Crystal  Symmetry  System  Theory  Result
MgZn2-type Na2K(10-10) surface  -  19.0 Å thick film  PET-OMAD-S (machine-learned potential)  surface energy 0.1 J/m2
Sn3Ge2S2Se8  No. 8  ultrathin sheet, 1-layer  sX-LDA  calculated smallest direct gap 0.772 eV